Simulation summary

| formula | symmetry | system | functional | remark | (101̄0) out-of-plane strain [%] |
|---|---|---|---|---|---|
| ordered CuIn₀.₅Al₀.₅O₂ | P3̄m1, no. 164 | under biaxial strain of +1.5% in the (101̄0) plane | DFT (PBEsol) | doubtful | -1.544 |
| Mg₂Sn₂As₃ (magnesium tin arsenide) | R3m, no. 160 | under biaxial strain of -1% in the (101̄0) plane | DFT (PBE) | - | 0.729 |
| α-quartz SiO₂ | - | under biaxial strain of +2.4% in the (101̄0) plane | DFT (PBE) | doubtful | -0.200 |
| ZrTi₂MoN₄ (zirconium titanium molybdenum nitride) | R3m, no. 160 | under biaxial strain of +3.6% in the (101̄0) plane | DFT (PBEsol) | - | -3.018 |
| AlBNAs | R3m, no. 160 | under biaxial strain of -2.25% in the (101̄0) plane | DFT (PBEsol) | - | 0.954 |
| Pb₃Ge₂Te₅ | R3̄m, no. 166 | under biaxial strain of +1% in the (101̄0) plane | DFT (PBEsol) | - | -0.824 |
| Pb₂BaC₂O₆F₂ | R3̄m, no. 166 | under biaxial strain of -2.25% in the (101̄0) plane | rev-vdW-DF2 | - | 1.922 |
| ordered Hf₀.₄Zr₀.₆C | R3̄m, no. 166 | under biaxial strain of +0.5% in the (101̄0) plane | DFT (PBE) | - | -0.253 |